formula & space group & case & method & remark & result & measured \\
\hline
MoMnFeZn & F-43m & - & DFT-PBEsol & - & cell parameter a 5.797 Å; mass density 9.279 g/cc; mean nearest-neighbour distance 2.510 Å & - \\
LuAlTa2O8 & P2 & - & MACE-MPA-0 (machine-learned potential) & - & formation energy -3.25 eV/atom & - \\
Cd4Cu2S5O & C2/m & at 10 GPa & v2-sregTM & - & calculated band gap 0.00 eV & - \\
TaRh2 & I4_1/amd & - & DFT-r2SCAN & - & electronic density of states near the Fermi level (within about 0.4 eV) 0.537 states/eV per atom; energy difference ΔE with respect to the Pnma phase -13.42 meV atom⁻¹ & - \\
ordered AlAs0.8Sb0.2 & I-4 & +2.25% uniaxial strain along [001], other dimensions held & DD-r²SCANH & - & calculated band gap 2.08 eV & - \\
MnFeIr2Co2Pb2 & P-4m2 & - & DFT-PBEsol & doubtful: the average over energy may be far from the value at the Fermi level itself, and can even change the other way & electronic density of states near the Fermi level (within about 0.2 eV) 0.961 states/eV per atom & - \\
MnCoZrSi2 & I-4m2 & - & DFT-r2SCAN & - & electronic density of states near the Fermi level (within about 0.2 eV) 0.373 states/eV per atom; DOS spin polarization near E_F 16.48 %; maximum local spin moment 3.207 μ_B & - \\
Ti6C5N & C2/m & - & DFT-r2SCAN & - & mass density 4.974 g/cc; mean nearest-neighbour distance 2.157 Å; cell parameter a 5.287 Å; b 9.155 Å; lattice constant c 5.286 Å; conventional unit cell angle β 109.5 deg & - \\
zirconium trisulfide & P2_1/m & -2.25% uniaxial strain along [001], other dimensions held & rev-vdW-DF2 & - & calculated minimum direct band gap 1.189 eV & unstrained ZrS3 (ZrSe3 type, P21/m): smallest direct gap 2.57 eV (single crystal, E perpendicular to b, optical absorption) \\
CsCl-type indium(III) phosphide & - & - & GW (G₀W₀@PBEsol) & doubtful: the k-mesh, or the interpolation on it, may be too coarse & electronic density of states near the Fermi level (within about 0.2 eV) 0.628 states/eV per atom & - \\
InAlTe2 & R3m & - & TASK & - & electronic density of states near the Fermi level (within about 0.2 eV) 0.093 states/eV per atom & - \\
IrCo5Ag2 & Amm2 & - & HSE12 & - & net spin moment 1.47 Bohr magnetons per atom & - \\